Within OFR2, VMoP2 [No. 25] (3 + 3 superlattice) is found to have a density of states within about 0.4 eV of the Fermi level of 0.511 states/eV per atom.
Within r2SCAN, Ir3Si [No. 140] is found to have a density of states within about 0.4 eV of the Fermi level of 0.540 states/eV per atom.
Within HSE06, Ni2CuSn [No. 123] is found to have a density of states within about 0.4 eV of the Fermi level of 0.343 states/eV per atom.
W4GeSi7 [No. 25] was studied in PBEsol, where its density of states within about 0.4 eV of the Fermi level equals 0.141 states/eV per atom, its shear modulus (Hill average) equals 193.2 GPa, its Young's modulus (Hill average) equals 451.6 GPa, its Poisson's ratio (Hill average) equals 0.169, its longitudinal speed of sound in a polycrystal equals 6.873 km/s and its transverse speed of sound in a polycrystal equals 4.340 km/s.
Within PBEsol+SOC, Nb4Co3Ir5 [No. 10] is found to have a density of states within about 0.4 eV of the Fermi level of 1.296 states/eV per atom, a largest spin moment on one atom of 0.609 μB and a largest orbital moment on one atom, in size of 0.050 μB.
Sc2AgGa3 [No. 25] was studied in LDA, where its density of states within about 0.4 eV of the Fermi level equals 0.552 states/eV per atom.
Within PBEsol, Ti6HfNb2In3 [No. 65] is found to have a density of states within about 0.4 eV of the Fermi level of 1.182 states/eV per atom, a shear modulus (Hill average) of 42.79 GPa, a Young's modulus (Hill average) of 114.2 GPa, a highest zone-centre vibration of the computed cell of 244.6 cm⁻¹, an energy of mixing from Ti2NbIn and Ti2HfIn in the P4/mmm structure of 6.116 meV/atom and a Poisson's ratio (Hill average) of 0.335.
Within LDA, IrPb [No. 63] is found to have a density of states within about 0.4 eV of the Fermi level of 0.572 states/eV per atom.
TaNbV3Al [R3m] was studied in HSE06, where its density of states within about 0.4 eV of the Fermi level equals 0.801 states/eV per atom, its highest zone-centre vibration of the computed cell equals 457.7 cm⁻¹ and its energy of mixing from Nb2V3Al and Ta2V3Al in the R-3m structure equals 0.311 meV/atom.
CaNbB4 [No. 191] was studied in r²SCAN+SOC, where its density of states within about 0.4 eV of the Fermi level equals 0.275 states/eV per atom.
Within rVV10, Ti2Pt2S3Se5 [No. 6] (+2.25% uniaxial strain along [001]) is found to have a density of states within about 0.4 eV of the Fermi level of 0.294 states/eV per atom, an energy relative to the unstrained cell of 0.837 meV/atom and a uniaxial stress, positive in tension of 0.587 GPa.
Ti5Mn3Ge4 [No. 12] was studied in LDA, where its density of states within about 0.4 eV of the Fermi level equals 0.846 states/eV per atom, its spin polarisation near the Fermi level equals 28.02 % and its largest spin moment on one atom equals 1.804 μB.
C16 Zr2Ni was studied in BLYP, where its density of states within about 0.4 eV of the Fermi level equals 1.144 states/eV per atom.
Within r2SCAN, Cd3HgSn4S4 [No. 8] (+2% uniaxial strain along [001]) is found to have a density of states within about 0.4 eV of the Fermi level of 0.198 states/eV per atom.
Within SG4, WCo2Ga [P4/mmm] is found to have a density of states within about 0.4 eV of the Fermi level of 0.633 states/eV per atom.
RuRh2Ga3 [No. 123] was studied in r2SCAN, where its density of states within about 0.4 eV of the Fermi level equals 0.294 states/eV per atom.
Ir3WO8 [No. 71] was studied in vdW-DF2, where its density of states within about 0.4 eV of the Fermi level equals 0.446 states/eV per atom and its largest spin moment on one atom equals 0.000 μB.
Hf8Rh2AgAu [No. 139] was studied in LDA, where its density of states within about 0.4 eV of the Fermi level equals 0.635 states/eV per atom.
Sc3Os2Au [No. 123] was studied in HSE06, where its density of states within about 0.4 eV of the Fermi level equals 0.311 states/eV per atom and its highest zone-centre vibration of the computed cell equals 338.6 cm⁻¹.
Within PBEsol, MnNiO2 [No. 65] (on the lattice of MgNiO2) is found to have a density of states within about 0.4 eV of the Fermi level of 0.603 states/eV per atom, a spin polarisation near the Fermi level of 15.46 %, a highest zone-centre vibration of the computed cell of 463.5 cm⁻¹ and a largest spin moment on one atom of 3.727 μB.
Within r2SCAN, IrRhPt10 [No. 139] (+1.5% biaxial strain in the (001) plane) is found to have a density of states within about 0.4 eV of the Fermi level of 1.436 states/eV per atom, an energy relative to the unstrained cell of 6.091 meV/atom and a mean in-plane stress, positive in tension of 3.961 GPa.
TiSeTe [No. 216] was studied in LAK, where its density of states within about 0.4 eV of the Fermi level equals 0.398 states/eV per atom.
Within MS-PBEl, MnP-type vanadium monosulfide is found to have a density of states within about 0.4 eV of the Fermi level of 0.793 states/eV per atom.
Within r2SCAN, V8SiGe3 [No. 89] is found to have a density of states within about 0.4 eV of the Fermi level of 0.866 states/eV per atom.